Simulation summary

| crystal | case | method | remark | result |
|---|---|---|---|---|
| an extra Co atom in amorphous SiO2 of low density | charge +2, mean over cells' lowest sites | r²SCAN | the glass is a bond-switching model | QTAIM charge of Co 1.42 e; total magnetic moment 3 Bohr magnetons |
| an extra Co atom in phosphosilicate glass with one P to eight Si | charge -1, mean over cells' lowest sites | r²SCAN | the glass is a bond-switching model | QTAIM charge of Co 0.76 e; total magnetic moment 2 Bohr magnetons |
| adsorbate-free Co(0001) | surface Co atom (bonded to 9 Co, and to Cl of the adsorbate; level with the adsorbate-free surface's top heavy atom; one of 6 alike) beside reacted SOCl2 (split into S (on Co), O (on Co) and 2 × Cl (on Co)), coverage 1.19 per nm² | r²SCAN on r²SCAN+rVV10 geometries | other products may be lower | ground-state partial charge on Co from Bader analysis 0.13 e; final-state partial charge on Co from Bader analysis, including the charge of the core hole 0.00 e; ground-state μ_spin(Co) 1.84 Bohr magnetons; Co local magnetic moment (spin part, with core hole) 0.53 Bohr magnetons; range of initial-state Co 2p3/2 core-level shifts among like atoms (max − min) 0.05 eV |